Simulation summary

r2SCAN+U run on Ca(VO)2(PO4)2 [Fdd2] finished: vibrational free energy (50 K) = 89 meV/atom, vibrational free energy (100 K) = 88 meV/atom, vibrational free energy (200 K) = 82 meV/atom, vibrational free energy (298 K) = 69 meV/atom, vibrational free energy (600 K) = -2 meV/atom, vibrational free energy (1000 K) = -149 meV/atom
r²SCAN run on monoclinic AgCuAs2O6 [C2/c] finished: vibrational free energy (50 K) = 62 meV/atom, vibrational free energy (100 K) = 58 meV/atom, vibrational free energy (200 K) = 43 meV/atom, vibrational free energy (298 K) = 20 meV/atom, vibrational free energy (600 K) = -87 meV/atom, vibrational free energy (1000 K) = -284 meV/atom
r2SCAN+U run on trigonal CsFe(SO4)2 [P-3] finished: vibrational free energy (50 K) = 88 meV/atom, vibrational free energy (100 K) = 86 meV/atom, vibrational free energy (200 K) = 75 meV/atom, vibrational free energy (298 K) = 57 meV/atom, vibrational free energy (600 K) = -29 meV/atom, vibrational free energy (1000 K) = -193 meV/atom
r²SCAN run on orthorhombic calcium niobium nitride (Ca2NbN3) [Cmc2_1] finished: vibrational free energy (50 K) = 67 meV/atom, vibrational free energy (100 K) = 65 meV/atom, vibrational free energy (200 K) = 57 meV/atom, vibrational free energy (298 K) = 41 meV/atom, vibrational free energy (600 K) = -44 meV/atom, vibrational free energy (1000 K) = -211 meV/atom
r²SCAN run on tetragonal intermetallic Zr2Co [I4/mcm] finished: vibrational free energy (50 K) = 26 meV/atom, vibrational free energy (100 K) = 22 meV/atom, vibrational free energy (200 K) = 2 meV/atom, vibrational free energy (298 K) = -30 meV/atom, vibrational free energy (600 K) = -171 meV/atom, vibrational free energy (1000 K) = -418 meV/atom
r²SCAN run on hexagonal barium gallium oxide (BaGa2O4) [P6_3] finished: vibrational free energy (50 K) = 61 meV/atom, vibrational free energy (100 K) = 59 meV/atom, vibrational free energy (200 K) = 46 meV/atom, vibrational free energy (298 K) = 25 meV/atom, vibrational free energy (600 K) = -75 meV/atom, vibrational free energy (1000 K) = -263 meV/atom
r²SCAN run on cubic dysprosium rhodium germanide (Dy4Rh7Ge6) [Im-3m] finished: vibrational free energy (50 K) = 28 meV/atom, vibrational free energy (100 K) = 25 meV/atom, vibrational free energy (200 K) = 5 meV/atom, vibrational free energy (298 K) = -26 meV/atom, vibrational free energy (600 K) = -164 meV/atom, vibrational free energy (1000 K) = -406 meV/atom
r²SCAN run on Ca3GeO4Cl2 [Pnma] finished: vibrational free energy (50 K) = 54 meV/atom, vibrational free energy (100 K) = 51 meV/atom, vibrational free energy (200 K) = 39 meV/atom, vibrational free energy (298 K) = 17 meV/atom, vibrational free energy (600 K) = -88 meV/atom, vibrational free energy (1000 K) = -283 meV/atom